GGA-PBEsol gives SbAlAs₂ (#156) (remark: without LO-TO splitting) a highest phonon wavenumber at q = 0 (without LO–TO splitting) of 379 cm-1.

OFR2 gives the titanium niobium indium carbide TiNbInC (#164) a calculated bandgap energy of 0.00 eV.